Simulation summary

| Compound | Space group | Case | Functional | Remark | Result |
|---|---|---|---|---|---|
| amorphous 2:2:1 indium-gallium-zinc oxide | - | Ga atom (bonded to 4 O; 3.67 Å from the defect) at interstitial H (charge -1; as H on metal; nearest metals Zn at 1.8 Å, In at 1.8 Å, Ga at 2.5 Å, Ga at 3.1 Å and In at 3.2 Å) | HSE06 on r²SCAN geometries | such values missed their lab check; a learned potential made the glass; usually not the lowest form at this charge | NQCC C_Q for Ga-71 14.2 MHz |
| aluminum | Fm-3m | pair formed by an off-center S_Al substitutional defect and an interstitial N atom, 3.49 Å pair in a 108-site cell, first shells of 4 Al for N and 3 Al for S, 1 host atom common to both | r2SCAN | - | distance of the sulfur atom from its nominal lattice position 0.86 angstrom |
| diamond cubic silicon | Fd-3m | Al_Si-Li_i associate, charge 0, atom: Al with 4 Si at 2.37 to 2.47 Å and 1 Li at 2.44 Å, part of the defect | PBEsol ΔSCF on r²SCAN geometries | such values missed their lab check, which had only other elements; one k-point can split like atoms by about 0.3 eV | Al 2p binding energy minus that of aluminum substituting for silicon in charge state -1 0.52 eV |
| copper(I) oxide | Pn-3m | Mn_Cu center | r²SCAN with HSE06 band edges | a further charge may be stable; this method missed its lab check | highest stable defect charge state 1 e; q_min (lowest stable charge state) 0.00 e |
| amorphous 2:1:1 indium-gallium-zinc oxide | - | O atom (neighbours In at 2.03 Å (which has 5 O), In at 2.10 Å (6 O), In at 2.12 Å (6 O)), non-defective cell, melt-quench realization 6 | LAK ΔSCF on r²SCAN geometries | not checked against measurements; a learned potential made the glass | O 1s chemical shift in binding energy, referenced to the average of all O sites in the defect-free film -0.59 eV |
| 5-layer stack of MoS2 in AbA BaB CbC BaB AbA stacking | - | stacking written from the bottom layer up, anion sites capitalized | optB86b-vdW | not checked against measurements | V_2 − V_1 (mean electrostatic potential at each layer's atoms, layers numbered from the bottom) 9.1 mV; V_3 − V_2 (mean electrostatic potential at each layer's atoms, layers numbered from the bottom) 58.2 mV; V_4 − V_3 (mean electrostatic potential at each layer's atoms, layers numbered from the bottom) -58.2 mV; V_5 − V_4 (mean electrostatic potential at each layer's atoms, layers numbered from the bottom) -9.1 mV |
| SOCl2 on clean NiAl(110) | - | non-dissociative adsorption, θ = 1.08 nm⁻² | r²SCAN+rVV10 | at best metastable, as a reacted form is lower in r2SCAN+rVV10 | distortion energy of the surface on adsorption 0.00 eV; ΔE_def of the adsorbate 0.00 eV; adsorbate-surface interaction energy E_int at the adsorbed geometry -0.38 eV; adsorption energy contribution from nonlocal vdW correlation -0.26 eV; ZPE change on adsorption 0.01 eV; highest harmonic vibrational frequency of the adsorbate 1253 cm^-1 |
| amorphous 2:1:2 indium-gallium-zinc oxide | - | In atom (bonded to 6 O; 3.64 Å from the defect) at interstitial H (charge -1; as H on metal; nearest metals In at 1.8 Å, Zn at 1.8 Å, In at 3.0 Å, Zn at 3.1 Å and Zn at 3.2 Å) | LAK on r²SCAN geometries | such values missed their lab check, which had only other elements; a learned potential made the glass; usually not the lowest form at this charge | ¹¹⁵In quadrupolar coupling constant C_Q 184 MHz |
| bare AlN (10-10) substrate | - | surface Al atom (bonded to 3 N, and to O of the adsorbate; 0.1 Å above the adsorbate-free surface's top heavy atom) beside reacted H2O (split into OH (on Al) and H (on N)), adsorbed at an areal density of 1.08/nm² | r²SCAN on r²SCAN+rVV10 geometries | other products may be lower | ground-state Bader charge of Al 2.43 e; Bader charge of Al with the core hole (hole charge included) 2.78 e |
| hydroxylated monoclinic ZrO2(-111), with 4.5 bridging OH per nm² | - | reaction O-H* + Hf(NO3)4 → O-Hf(NO3)3* + HNO3, 1.33 nm² cell, gas at 10 Pa | transition-state theory on optB88-vdW//r²SCAN+rVV10 | r2SCAN+rVV10 missed its lab check on sticking probabilities; a higher saddle may lie on the way; a lower path may exist; the saddle may be that of another motion | log10 of the reverse rate constant in s⁻¹ at 250 °C 12.0; lg of the reactive collision probability at the surface at 250 °C 0.0 |
| alpha-gallium nitride | - | Co_i center, growth conditions chosen to minimise the dopant's formation energy, Co chemical potential -0.12 eV referenced to the element | r²SCAN with HSE06 band edges | a lower state may be missing; not checked against measurements | defect formation energy ΔH_D,q (q = +2, E_F = E_V) 1.65 eV; defect formation energy ΔH_D,q (q = +1, E_F = E_V) 2.72 eV; defect formation energy ΔH_D,q (q = 0, E_F = E_V) 5.74 eV; defect formation energy ΔH_D,q (q = -1, E_F = E_V) 9.41 eV; defect formation enthalpy with the Fermi energy at midgap 4.33 eV |
| the asymmetric 43.2° grain boundary (5 -8 4)/(-10 -2 1) (Σ35) in bcc Mo | - | - | r2SCAN | not checked against measurements | E_GB 2.04 J m⁻² |
| IGZO | P2/m | S_i center, ordered cation arrangement, most stable configuration along its hopping path | r2SCAN | a rival form or path lies close; not checked against measurements | Ω_rel for q = +2 with E_F at the valence-band maximum 23.1 Å3; relaxation volume for q = +2, E_F at the CBM 29.4 Å3 |
| amorphous InGaO_x (In/Ga = 1/5) | - | Ga atom (bonded to 5 O; 3.37 Å from the defect) at interstitial H (charge -1; as a hydroxyl; nearest metals Ga at 2.6 Å, Ga at 2.6 Å, In at 2.8 Å, Ga at 3.1 Å and Ga at 3.1 Å) | r2SCAN | such values missed their lab check; a learned potential made the glass; metals trap two of the electrons, and in HSE06 such forms are almost never as stable as charge +1 | NQCC C_Q for Ga-71 15.9 MHz; EFG asymmetry parameter η 0.31 |
| gaseous IrClBr2⁺ | - | quartet, cation of: dibromochloroiridium | ωB97X-D3(BJ) | a ground state's spin is unsure | Hirshfeld charge q(Ir) 0.42 e; Hirshfeld charge q(Cl) 0.10 e; lowest Hirshfeld partial charge on any Br atom 0.20 e; maximum Br partial atomic charge (Hirshfeld) 0.28 e; Ir Hirshfeld spin population 1.70; Cl Hirshfeld spin population 0.38 |
| (10-14)-oriented NiCl2 surface | - | reaction Ni* + 2 Cl* → Ni vacancy + NiCl2(g) at a top Ni atom (originally bonded to 5 Cl), lateral cell area of 1.44 nm² | rev-vdW-DF2//r²SCAN+rVV10 | not checked against measurements | E_des of the etch product 2.75 eV |